V_O complex with 2 N replacing 2 neighboring O, near the a-Al₂O₃/a-InGaZn₄O₇ interface, z = 0.1 Å into amorphous Al₂O₃, with z = 0 at interface 1 / HSE06 (remark: one site in one model; a metastable level; the defect moves or rebonds away from this site; includes a wider rearrangement of the stack; this method missed its lab check) / transition level above valence band of amorphous InGaZn4O7 (+3/+2): 1.99 eV / transition level above valence band of amorphous InGaZn4O7 (+1/0): 1.23 eV
O vacancy with 2 added H atoms near the amorphous HfO₂/amorphous InGaZn₄O₇ interface, z = 1.0 Å into amorphous HfO₂, with z = 0 at interface 1 / r²SCAN (remark: one site in one model; one charge is only metastable; the passivant doesn't stay bonded at the defect; the defect moves or rebonds away from this site; its depth differs with its charge; the same calculation in HSE06 missed its lab check) / transition level above valence band of amorphous InGaZn4O7 (+4/0): 2.17 eV